{"compound": "Mn6CaP4", "space_group": "P-6m2, No. 187", "method": "DFT (r2SCAN)", "partial DOS of Ca 3d states at E_F per eV and Ca atom": 0.20, "partial DOS of Mn 3d states at E_F per eV and Mn atom": 0.66, "partial DOS of P 3p states at E_F per eV and P atom": 0.18}
{"compound": "SnPdZr", "space_group": "Pnma, No. 62", "method": "DFT (r2SCAN)", "partial DOS of Zr 4d states at E_F per eV and Zr atom": 0.24, "partial DOS of Pd 4d states at E_F per eV and Pd atom": 0.060, "partial DOS of Sn 5s states at E_F per eV and Sn atom": 0.001, "partial DOS of Sn 5p states at E_F per eV and Sn atom": 0.044}
{"compound": "In5Ca6", "space_group": "Immm, No. 71", "method": "DFT (r2SCAN)", "partial DOS of Ca 3d states at E_F per eV and Ca atom": 0.34, "partial DOS of In 5s states at E_F per eV and In atom": 0.046, "partial DOS of In 5p states at E_F per eV and In atom": 0.63}
{"compound": "CaLaRu2Si2", "space_group": "P4mm", "method": "DFT (r2SCAN)", "partial DOS of Ca 3d states at E_F per eV and Ca atom": 0.56, "partial DOS of La 5d states at E_F per eV and La atom": 1.02, "partial DOS of La 4f states at E_F per eV and La atom": 0.086, "partial DOS of Ru 4d states at E_F per eV and Ru atom": 0.40, "partial DOS of Si 3p states at E_F per eV and Si atom": 0.30}